{"compound": "GaInZnO4", "space_group": "No. 160", "system": "iron substitutional on gallium (FeGa), direction-averaged, ordered cell, neutral charge state with 5 unpaired electrons, n_def = 1×10^20 cm^-3", "method": "r2SCAN + T-matrix and Boltzmann transport", "remark": "this method missed its lab check; leaves out scattering by the defect's spin or reorientation; the real, disordered material conducts heat much less well", "κ_lat at 300 K with boundary scattering (L = 20 nm) [W/m·K]": 5.73, "κ_lat at 300 K with boundary scattering (L = 100 nm) [W/m·K]": 10.4, "κ_lat at 300 K with boundary scattering (L = 1000 nm) [W/m·K]": 17.6}
{"compound": "hydroxylated m-ZrO2(-111) with 4.5 × 10¹⁴ bridging OH/cm²", "system": "tricarbonyl(1,3-cyclohexadiene)ruthenium adsorbed, 1.33 nm² supercell", "method": "rev-vdW-DF2//r2SCAN+rVV10", "remark": "not checked against measurements", "molecular adsorption energy (negative if bound) [eV]": -0.66}